Q: What does hybrid DFT (HSE06) give for Sr<sub>6</sub>PN<sub>2</sub>I<sub>3</sub> (C2/m)?
A: The calculated smallest direct gap is 2.64 eV, the bandgap calculated with spin–orbit coupling (SOC) is 2.64 eV and the calculated smallest same-k valence-to-conduction gap with SOC is 2.64 eV.

Q: What does hybrid DFT (HSE06) give for CsLiHgBr<sub>4</sub> (P2<sub>1</sub>/m)?
A: The calculated smallest direct gap is 3.35 eV, the bandgap calculated with spin–orbit coupling (SOC) is 3.28 eV and the calculated smallest same-k valence-to-conduction gap with SOC is 3.28 eV.

Task: estimate the hybrid DFT (HSE06) result for K<sub>4</sub>PtO<sub>4</sub> (I4/m).
Answer: calculated smallest direct gap 1.24 eV

Q: What does hybrid DFT (HSE06) give for BiFe2Cl8 (C2/m)?
A: The calculated smallest direct gap is 0.22 eV and the bandgap calculated with spin–orbit coupling (SOC) is 0.21 eV.

Q: What does r2SCAN+U give for KCdPuCl<sub>6</sub> (P-31c)?
A: The calculated smallest direct gap is 2.03 eV and the bandgap calculated with spin–orbit coupling (SOC) is 1.89 eV.

Task: estimate the hybrid DFT (HSE06) result for W<sub>2</sub>O<sub>2</sub>(PO<sub>4</sub>)(P<sub>2</sub>O<sub>7</sub>) (P-1).
Answer: calculated smallest direct gap 1.00 eV

Task: estimate the hybrid DFT (HSE06) result for K<sub>4</sub>ZnSi<sub>2</sub>O<sub>7</sub> (P-1).
Answer: calculated smallest direct gap 4.63 eV and bandgap calculated with spin–orbit coupling (SOC) 4.49 eV

Q: What does hybrid DFT (HSE06) give for SrMg<sub>3</sub>Br<sub>8</sub> (R-3m)?
A: The calculated smallest direct gap is 5.12 eV, the bandgap calculated with spin–orbit coupling (SOC) is 4.99 eV and the calculated smallest same-k valence-to-conduction gap with SOC is 4.99 eV.

Task: estimate the hybrid DFT (HSE06) result for KHg(OCN)<sub>3</sub> (Pnma).
Answer: calculated smallest direct gap 4.88 eV, bandgap calculated with spin–orbit coupling (SOC) 4.75 eV and calculated smallest same-k valence-to-conduction gap with SOC 4.86 eV

Q: What does hybrid DFT (HSE06) give for the cesium uranium selenide Cs2USe3 (C2/m, No. 12)?
A: The calculated smallest direct gap is 2.44 eV.

Task: estimate the DFT (r2SCAN) result for CsTl2AsO4 (Imm2).
Answer: calculated smallest direct gap 3.11 eV and bandgap calculated with spin–orbit coupling (SOC) 3.00 eV

Q: What does r2SCAN+U give for Ba<sub>3</sub>Ho<sub>2</sub>Cu<sub>2</sub>PtO<sub>10</sub> (C2/m) (remark: 4f levels left out)?
A: The calculated smallest direct gap is 1.82 eV and the bandgap calculated with spin–orbit coupling (SOC) is 1.68 eV.

Task: estimate the DFT (r2SCAN) result for AgScSe<sub>2</sub> (P-42<sub>1</sub>m).
Answer: calculated smallest direct gap 0.80 eV

Q: What does r2SCAN+U give for Na<sub>2</sub>Li<sub>3</sub>CoO<sub>4</sub> (Pnnm)?
A: The calculated smallest direct gap is 1.89 eV.

Task: estimate the GW (G0W0@HSE06) result for Ca<sub>2</sub>Bi (I4/mmm).
Answer: calculated smallest direct gap 0.99 eV, quasi-particle pole strength at the valence band top 0.74 and quasi-particle pole strength at the conduction band bottom 0.74

Task: estimate the DFT (r2SCAN) result for Na<sub>2</sub>Si<sub>2</sub>O<sub>5</sub> (sodium disilicate) (Pna2<sub>1</sub>).
Answer: calculated smallest direct gap 5.28 eV